[optB86b-vdW] Zn4Al3 (space group P63/m), neutral Zn vacancy (next to 3 Al and 9 Zn), 28-atom cell, Al-rich (remark: doubtful: it includes the strain energy of another functional's geometry): formation energy = 0.14 eV
[BEEF-vdW] orthorhombic Sc₂IrBiO₈ (space group Cmmm), Bi_Sc[0] defect, pure-element reservoirs, 24-atom supercell (remark: not the ground state; doubtful: it includes the strain energy of another functional's geometry): formation energy = 7.03 eV